Sc2NbB6 [P6/mmm]
functional: PBEsol+DMFT
maximum dynamically screened moment of a d shell in the paramagnetic state: 0.050 μ_B
largest instantaneous d-shell moment m_inst: 1.672 μ_B
effective mass enhancement: 1.021